Simulation summary

Zr2V3Pt (space group P63/mmc); hybrid DFT (HSE06); average DOS within approximately ±0.4 eV of the Fermi level 0.592 states/eV per atom
CuGaSi2O6 (space group R3), neutral Ga-on-Si antisite (site 2 of 2), 40-atom cell; LAK (remark: doubtful); total spin moment per cell 0.289 Bohr magnetons; maximum local spin moment 0.154 Bohr magnetons
LaY3Ga4 (space group No. 123), lead incorporated on the gallium sublattice, on 1 of 16 sublattice sites; DFT (r2SCAN); average DOS within approximately ±0.4 eV of the Fermi level 0.474 states/eV per atom
CuAgBrCl3 (space group P1); rev-vdW-DF2 (remark: doubtful: the cells may be in different spin or electronic states, so their differences needn't come from the stated change); energy relative to the composition-weighted average of Ag2BrCl3 and Cu2BrCl3 in their Pm forms 1.102 meV per atom
SrRuPb2O6 (space group P21/c), (001) surface, 4.1 Å film; DFT (r2SCAN); magnetization M 0.00 μB per atom
PdAu3In3Sn3 (space group No. 156), (11-20) surface plane, 4.4-Å-thick slab; hybrid DFT (HSE06); theoretical bandgap energy 0.00 eV
ZnMoF6 (space group No. 148), (11-20) surface plane, 10.4-Å-thick slab; DFT (PBEsol); maximum local spin moment 1.386 Bohr magnetons
BaCo2F6 (space group No. 162), (11-20) surface plane, 5.3-Å-thick slab; HISS; IP 8.08 eV